Ge1 La8 Se7 (I4/mmm), point defect Ge_Se (q = 0) (site 1 of 3), 32-atom simulation cell by SG4 => density of states within about 0.4 eV of the Fermi energy 0.509 states/eV per atom
Mg2BiO4 (I41/amd), neutral O vacancy, 28-atom cell by HSE => density of states within about 0.4 eV of the Fermi energy 0.172 states/eV per atom
Pt2 Sn3 (P6₃/mmc), point defect Al_Sn (10-fold site), 4.17% Al doping by GGA-PBEsol => density of states within about 0.4 eV of the Fermi energy 0.321 states/eV per atom
Mn5Si3 (P63/mcm), Sb substituting for Si, 8.33% Sb by HSE (remark: doubtful: the cell isn't fully relaxed) => density of states within about 0.4 eV of the Fermi energy 0.345 states/eV per atom, spin polarisation in the vicinity of the Fermi level -36.73 %, net spin magnetisation per cell 66.35 μ_B, largest on-site spin moment 3.881 μ_B
PtNiAl3 (P3m1), neutral Al vacancy (site 1 of 9), 45-atom cell by rev-vdW-DF2 => density of states within about 0.4 eV of the Fermi energy 0.281 states/eV per atom
ZrNbO4 (I41md) by GGA-PBEsol => density of states within about 0.4 eV of the Fermi energy 0.494 states/eV per atom
Hf2 N3 Y2 (C2/m), point defect Vac_Y (q = 0), 35-atom simulation cell by GGA-PBEsol => density of states within about 0.4 eV of the Fermi energy 0.387 states/eV per atom
Au1 Ir2 Zn4 (Cmmm), point defect Cd_Zn (11-fold site), substituted fraction x = 1/16 by vdW-DF2 => density of states within about 0.4 eV of the Fermi energy 0.301 states/eV per atom
C8 Mo1 Si7 (P3m1) by AM05 => density of states within about 0.4 eV of the Fermi energy 0.121 states/eV per atom
Sc3Si5 (P31m), neutral H interstitial, 24-atom cell by AM05 => density of states within about 0.4 eV of the Fermi energy 0.280 states/eV per atom
As5 P1 Y6 (C2/m), point defect Vac_As (q = 0) (site 1 of 3), 36-atom simulation cell by r²SCAN+D3(BJ)-ATM => density of states within about 0.4 eV of the Fermi energy 0.177 states/eV per atom
C1 In1 Zr2 (R3̄m), point defect Ag_In, substituted fraction x = 1/7 by HISS => density of states within about 0.4 eV of the Fermi energy 0.298 states/eV per atom
IrAl3 (P63/mmc), As substituting for Ir, 25% As by r²SCAN => density of states within about 0.4 eV of the Fermi energy 0.228 states/eV per atom
ordered Ca₂Pt₄Al₂.₇₅Ga₀.₂₅Si (Imm2) by HSEsol => density of states within about 0.4 eV of the Fermi energy 0.378 states/eV per atom
Al1 Ge2 Pt7 (I4/mmm) by optB88-vdW => density of states within about 0.4 eV of the Fermi energy 0.426 states/eV per atom
Fe2 Mn1 Ti3 (P4/mmm), point defect Cu_Mn, substituted fraction x = 1/4 by r²SCAN+rVV10 => density of states within about 0.4 eV of the Fermi energy 0.451 states/eV per atom, net spin magnetisation per cell 0.000 μ_B, largest on-site spin moment 0.000 μ_B
Al12 Nb1 Ti3 (Im3̄m) by r²SCAN => density of states within about 0.4 eV of the Fermi energy 0.538 states/eV per atom, mixing energy relative to TiAl₃ and NbAl₃ in the Pm3̄m structure 1.054 meV per atom
Ba3 Sb3 Sr2 (P6₃/mcm), point defect Y_Sr, substituted fraction x = 1/12 by optB88-vdW => density of states within about 0.4 eV of the Fermi energy 0.450 states/eV per atom
Ge1 Nb1 Ti1 (P4/nmm), point defect Mn_Ti, substituted fraction x = 1/8 by GGA-PBEsol => density of states within about 0.4 eV of the Fermi energy 0.657 states/eV per atom
Ba6 Ge3 Si1 Sn2 Zn6 (P6̄2m) by SOGGA => density of states within about 0.4 eV of the Fermi energy 0.417 states/eV per atom
Ca4GaP (P4/mmm), Al substituting for Ga, 25% Al by DFT-LDA => density of states within about 0.4 eV of the Fermi energy 0.516 states/eV per atom
As1 N5 Ta1 Zr5 (P1), middle pair by r²SCAN-L => density of states within about 0.4 eV of the Fermi energy 0.340 states/eV per atom
Ag1 In1 Pd2 Sc4 (R3̄m) by r²SCAN => density of states within about 0.4 eV of the Fermi energy 0.696 states/eV per atom
Hf5In (P-62m), Zr substituting for Hf (next to 10 Hf and 2 In), 1 in 30 by GGA-PBEsol => density of states within about 0.4 eV of the Fermi energy 0.837 states/eV per atom
Hf2 Ni2 Si3 (P2₁/m), point defect Ge_Si (3-fold site), substituted fraction x = 1/12 by HSE => density of states within about 0.4 eV of the Fermi energy 0.269 states/eV per atom
Rh5 Si1 Ti2 (Pbam), point defect Ta_Ti, 25% Ta doping by rev-vdW-DF2 => density of states within about 0.4 eV of the Fermi energy 0.353 states/eV per atom
NbW2S5Te (Cm), As substituting for S (site 2 of 5), 20% As by TASK => density of states within about 0.4 eV of the Fermi energy 0.451 states/eV per atom
ordered Sc₁.₅Al₀.₅N (P6₃/mmc), point defect S_N, substituted fraction x = 1/16 by r²SCAN => density of states within about 0.4 eV of the Fermi energy 0.322 states/eV per atom
Co3 Ru7 (P6̄m2) by r²SCAN+rVV10 => density of states within about 0.4 eV of the Fermi energy 0.904 states/eV per atom, spin polarisation in the vicinity of the Fermi level -11.35 %, largest on-site spin moment 1.751 μ_B
Ag1 Cu7 La2 Si4 (Cm) by r²SCAN => density of states within about 0.4 eV of the Fermi energy 0.322 states/eV per atom, mixing energy relative to LaAg₄Si₂ and LaCu₄Si₂ in the Cmmm structure 4.069 meV per atom
Ni1 Pd3 Se6 (R3) by optB88-vdW (remark: doubtful) => density of states within about 0.4 eV of the Fermi energy 0.520 states/eV per atom
B1 uranium antimonide, point defect Hf_U, substituted fraction x = 1/16 by r²SCAN => density of states within about 0.4 eV of the Fermi energy 1.199 states/eV per atom, spin polarisation in the vicinity of the Fermi level 82.27 %, net spin magnetisation per cell 43.79 μ_B, largest on-site spin moment 2.667 μ_B